Calculated properties

When the (114) surface plane of Ni4GeP (No. 62) is calculated with r²SCAN, the E_ads(H) from r2SCAN is -0.76 eV, the E_ads(N) from r2SCAN is 0.41 eV and the E_ads(H) − E_ads(N) (r2SCAN) is -1.174 eV.